{"compound": "InAlP2", "space_group": "P-4m2", "system": "substitutional Ge impurity at the In site", "method": "DD-RSH-CAM", "remark": "a lower state may be missing; this method missed its lab check on levels", "emission width at 300 K (hole capture at charge 0) [eV]": 0.27}
{"compound": "MgAl2O4 spinel", "system": "substitutional K impurity at the Mg site", "method": "DD-RSH-CAM", "remark": "this method missed its lab check on levels", "emission width at 300 K (electron capture at charge 0) [eV]": 0.88}
{"compound": "MgZn7Se8", "space_group": "F-43m", "system": "substitutional K impurity at the Mg site, ordered alloy", "method": "HSE06 hybrid DFT", "remark": "a charge may not be stable; not checked against measurements", "emission width at 300 K (electron capture at charge 0) [eV]": 0.29}
{"compound": "InAl3As4", "space_group": "P-43m", "system": "Fe interstitial, ordered alloy", "method": "DD-RSH-CAM", "remark": "a lower state may be missing; this method missed its lab check on levels", "emission width at 300 K (hole capture at charge +1) [eV]": 0.34}
{"compound": "HfZrO4", "space_group": "P21", "system": "Fe interstitial, ordered alloy", "method": "HSE06 hybrid DFT", "remark": "a lower state may be missing; this method missed its lab check on levels", "emission width at 300 K (hole capture at charge +1) [eV]": 0.63}
{"compound": "rhombohedral BaTiO3", "system": "substitutional W impurity at the Ti site", "method": "HSE06 hybrid DFT", "emission width at 300 K (hole capture at charge +1) [eV]": 0.73}
{"compound": "orthorhombic YF3", "system": "substitutional Ca impurity at the Y site", "method": "DD-RSH-CAM", "remark": "a lower state may be missing; a charge may not be stable; this method missed its lab check on levels", "emission width at 300 K (electron capture at charge 0) [eV]": 0.86}
{"compound": "luzonite Ga3AlAs4", "space_group": "P-43m", "system": "C interstitial, ordered alloy", "method": "DD-RSH-CAM", "remark": "a lower state may be missing; this method missed its lab check on levels", "emission width at 300 K (hole capture at charge -1) [eV]": 0.34}